Relaxed structures from a DFT study of HfCpNCl adsorbed on Hf/N-terminated HfN(100)

They can include metastable forms and reference structures, such as a clean host or a free molecule. Learned potentials proposed many of the starting structures, and made any amorphous part.

A slab (C5ClH5Hf41N41), relaxed in rev-vdW-DF2 with the first 40 atoms held:
93
Lattice="10.1277 0 0 0 10.1277 0 0 0 25" pbc="T T F"
N 0.01 0 6
Hf 5.074 0 6
N 3.048 1.013 6
Hf 8.112 1.013 6
Hf 1.023 2.026 6
N 6.087 2.026 6
Hf 4.061 3.038 6
N 9.125 3.038 6
N 2.035 4.051 6
Hf 7.099 4.051 6
Hf 0.01 5.064 6
N 5.074 5.064 6
Hf 3.048 6.077 6
N 8.112 6.077 6
N 1.023 7.089 6
Hf 6.087 7.089 6
N 4.061 8.102 6
Hf 9.125 8.102 6
Hf 2.035 9.115 6
N 7.099 9.115 6
Hf 0.01 0 8.265
N 5.074 0 8.265
Hf 3.048 1.013 8.265
N 8.112 1.013 8.265
N 1.023 2.026 8.265
Hf 6.087 2.026 8.265
N 4.061 3.038 8.265
Hf 9.125 3.038 8.265
Hf 2.035 4.051 8.265
N 7.099 4.051 8.265
N 0.01 5.064 8.265
Hf 5.074 5.064 8.265
N 3.048 6.077 8.265
Hf 8.112 6.077 8.265
Hf 1.023 7.089 8.265
N 6.087 7.089 8.265
Hf 4.061 8.102 8.265
N 9.125 8.102 8.265
N 2.035 9.115 8.265
Hf 7.099 9.115 8.265
N 3.042 1.004 10.546
Hf 8.118 1.021 10.528
Hf 1.012 2.042 10.52
Hf 4.058 3.042 10.526
Hf 7.13 4.069 10.524
Hf 3.025 6.074 10.521
Hf 6.109 7.073 10.508
Hf 9.125 8.057 10.525
Hf 2.022 9.096 10.516
Hf 5.075 10.127 10.512
N 6.091 2.032 10.559
N 9.124 3.046 10.569
N 2.027 4.057 10.562
N 5.075 5.064 10.558
Hf 10.125 5.077 10.633
N 8.109 6.074 10.587
N 1.022 7.091 10.554
N 4.068 8.095 10.559
N 7.103 9.111 10.566
N 0.008 10.115 10.557
Hf 3.056 0.997 12.69
Hf 6.066 2.021 12.704
Hf 2.096 4.008 12.724
Hf 5.056 5.051 12.698
Hf 4.067 8.107 12.696
Hf 7.094 9.14 12.705
Hf 0.017 10.119 12.688
N 1.035 2.007 12.807
Hf 9.118 2.978 12.767
N 7.067 4.031 12.772
N 3.064 6.075 12.806
Hf 1.068 7.123 12.807
N 6.053 7.104 12.793
N 9.119 8.125 12.773
N 2.045 9.136 12.798
N 5.07 10.117 12.848
N 8.11 1 12.851
N 4.074 3.024 12.87
N 0.028 5.053 12.932
Hf 8.019 6.105 13.051
N 8.256 5.964 15.01
H 9.396 1.949 15.081
Hf 9.981 5.18 15.128
H 1.911 2.562 15.312
Cl 1.269 7.231 15.429
C 9.819 2.769 15.674
C 1.098 3.023 15.871
C 9.112 3.473 16.698
H 8.034 3.483 16.835
C 1.23 3.908 16.96
H 2.164 4.325 17.331
C 10.058 4.193 17.468
H 9.828 4.859 18.297

A slab (C5ClH5Hf41N41), relaxed in rev-vdW-DF2 with the first 40 atoms held:
93
Lattice="10.1277 0 0 0 10.1277 0 0 0 25" pbc="T T F"
N 0.01 0 6
Hf 5.074 0 6
N 3.048 1.013 6
Hf 8.112 1.013 6
Hf 1.023 2.026 6
N 6.087 2.026 6
Hf 4.061 3.038 6
N 9.125 3.038 6
N 2.035 4.051 6
Hf 7.099 4.051 6
Hf 0.01 5.064 6
N 5.074 5.064 6
Hf 3.048 6.077 6
N 8.112 6.077 6
N 1.023 7.089 6
Hf 6.087 7.089 6
N 4.061 8.102 6
Hf 9.125 8.102 6
Hf 2.035 9.115 6
N 7.099 9.115 6
Hf 0.01 0 8.265
N 5.074 0 8.265
Hf 3.048 1.013 8.265
N 8.112 1.013 8.265
N 1.023 2.026 8.265
Hf 6.087 2.026 8.265
N 4.061 3.038 8.265
Hf 9.125 3.038 8.265
Hf 2.035 4.051 8.265
N 7.099 4.051 8.265
N 0.01 5.064 8.265
Hf 5.074 5.064 8.265
N 3.048 6.077 8.265
Hf 8.112 6.077 8.265
Hf 1.023 7.089 8.265
N 6.087 7.089 8.265
Hf 4.061 8.102 8.265
N 9.125 8.102 8.265
N 2.035 9.115 8.265
Hf 7.099 9.115 8.265
Hf 5.056 0.03 10.523
Hf 8.105 1.019 10.527
Hf 1.068 2.025 10.526
Hf 7.083 4.041 10.519
Hf 0.029 5.05 10.516
Hf 3.051 6.054 10.521
N 8.121 6.071 10.546
Hf 6.082 7.086 10.527
Hf 9.126 8.104 10.512
Hf 2.052 9.138 10.508
N 0.015 0.003 10.566
N 3.051 1.01 10.588
N 6.079 2.025 10.57
Hf 4.047 3.027 10.632
N 9.138 3.036 10.557
N 2.033 4.05 10.553
N 5.068 5.055 10.561
N 1.029 7.096 10.56
N 4.06 8.103 10.558
N 7.092 9.119 10.559
Hf 9.133 3.045 12.688
Hf 5.117 5.124 12.726
Hf 8.128 6.085 12.689
Hf 1.018 7.096 12.696
Hf 4.074 8.084 12.698
Hf 7.104 9.095 12.705
Hf 10.112 10.123 12.706
N 1.001 2.019 12.774
Hf 6.147 2.019 12.764
Hf 2.001 4.097 12.805
N 7.118 4.063 12.805
N 10.116 5.074 12.796
N 3.049 6.093 12.807
N 9.135 8.098 12.848
N 2.022 9.082 12.794
N 5.093 10.096 12.771
N 8.124 1.012 12.853
N 4.072 3.056 12.931
N 6.101 7.103 12.87
Hf 3.022 0.919 13.055
N 3.172 1.158 15.013
H 7.171 2.364 15.109
Hf 3.936 2.893 15.127
H 6.525 5.004 15.274
Cl 1.873 4.289 15.425
C 6.347 2.79 15.693
C 6.067 4.197 15.847
C 5.648 2.101 16.731
H 5.656 1.028 16.9
C 5.174 4.346 16.928
H 4.739 5.282 17.268
C 4.906 3.057 17.469
H 4.239 2.84 18.301
